First-principles data

compound; symmetry; functional; elastic constant (C11) [GPa]; elastic constant (C12) [GPa]; elastic constant (C13) [GPa]; elastic constant (C22) [GPa]; elastic constant (C23) [GPa]; elastic constant (C33) [GPa]
Ca2VN3; C2/c, No. 15; r2SCAN; 161; 53.3; 62.3; 214; 62.4; 214